Computed values

The (110) surface of BaSr2Zn (P4/mmm) (11.2 Å film) was studied in r2SCAN, where its specific surface energy equals 0.41 J/m^2.

Within PBE0-1/3, a substitutional Ge impurity at the Fe site in LiFeSi2O6 pyroxene (C2/c) (substitution level 1/4) (remark: not the ground state; doubtful) is found to have a theoretical largest eigenvalue gap in the neighborhood of the Fermi level of 3.331 eV.

Within r2SCAN, Ca3Mg2Al (P4/mmm) is found to have a theoretical band-gap energy of 0.00 eV.

A neutral missing Ga atom (site 2 of 3) in InGa5AsSb5 (P2) (24-atom simulation cell) was studied in r2SCAN, where its average outward movement of the atoms coordinating the defect site equals -0.156 angstrom and its maximum atomic displacement in the host lattice equals 0.280 angstrom.

Within r2SCAN, the (100) facet of In5N2P2Sb (I-4m2) (5.9 Å thick film) (remark: doubtful: it includes the strain energy of another functional's geometry) is found to have a specific surface energy of 0.67 J/m^2.

Within PBEsol, a substitutional Cr impurity at the Au site in L12 Au3Cu (4.17% Cr substitution) is found to have a near-Fermi-level density of states (DOS, window half-width ≈ 0.4 eV) of 0.317 states/eV per atom, a near-E_F spin polarization of 0.24 %, a net μ_spin per cell of 3.908 μB and a largest on-site spin moment of 3.493 μB.

A neutral missing Ga atom (11-fold site) in ScIr2Ga4 (R-3m) (49-atom supercell, elemental reference states) was studied in r2SCAN, where its formation enthalpy equals 1.65 eV.

The (110) surface of Fe3Co3Pt2Ni2 (P4mm) (3.9 Å film) was studied in PBEsol+DMFT, where its theoretical band-gap energy equals 0.00 eV.

A substitutional Bi impurity at the Te site (next to 1 V and 2 Zr) in Zr3VTe8 (R-3m) (substitution level 1/16) was studied in rVV10, where its lattice parameter a equals 7.830 angstrom, its unit-cell parameter c equals 21.00 angstrom, its average of the 3 shortest interatomic distances from the doping site equals 3.040 angstrom and its change in cell volume per atom equals -0.376 %.

Neutral Ga on the Co site in RuCoGaSi (F-43m) (32-atom supercell, elemental reference states) was studied in HSE06 (remark: doubtful: it includes the strain energy of another functional's geometry), where its formation enthalpy equals 3.20 eV.

Within WC, a 2D form of gallium selenide is found to have a conduction band minimum below the vacuum level of 3.67 eV.

The (100) facet of Ti4NiBi2 (I4/mcm) (10.5 Å thick film) was studied in r2SCAN, where its mean distance to the closest neighbouring atom equals 2.604 angstrom, its extent of the slab's atomic coordinates along the surface normal equals 9.111 angstrom and its shortest interatomic distance equals 2.389 angstrom.